Calculated properties

Calculations on tetragonal zircon BiVO4 with LDA (remark: doubtful: it includes the strain energy of another functional's geometry) yield a formation energy of -2.28 eV atom⁻¹. Calculations on RuRhCo in Pmm2 with PBEsol yield a DOS within ~0.4 eV of EF of 1.365 states/eV per atom, a spin polarization near the Fermi level of -9.04 % and a maximum spin magnetic moment on a single atom of 1.420 Bohr magnetons. Calculations on W4B3C3 in C2/m (2 + 2 superlattice) with PET-OMat-S (machine-learned potential) yield an isotropic shear modulus μ (Hill approximation) of 92.96 GPa, a Young's modulus (Voigt–Reuss–Hill average) of 251.7 GPa, a Voigt-Reuss-Hill Poisson ratio ν_VRH of 0.354, a longitudinal wave velocity of the polycrystalline aggregate of 5.577 km s⁻¹, a polycrystalline transverse sound velocity of 2.651 km s⁻¹ and a Debye temperature from elastic constants of 410.9 K. Calculations on Y2Pt2NiPdIn2 in P3m1 (1 + 1 superlattice) with r2SCAN yield a calculated E_gap of 0.00 eV. Calculations on Nb2V2Pt in P2/c (2 + 2 superlattice) with PET-MAD-S 1.6 (machine-learned potential) yield a bulk modulus B of 170 GPa. With r2SCAN, we obtain for HfZrIr3Ni3 in Pmmm (2 + 2 superlattice) a DOS within ~0.4 eV of EF of 0.761 states/eV per atom. Calculations on YGe2 in C2/m with v2-sregTM yield a calculated E_gap of 0.00 eV. Experimentally, YGe2 (Cc (tetragonal), I41/amd) has a band gap of 0 eV (a metal, no gap). Calculations on ordered Cu2Sn0.5Ge0.5STe2 in Pmn2_1 (2 + 2 superlattice) with PBEsol yield a formation energy of -0.15 eV atom⁻¹.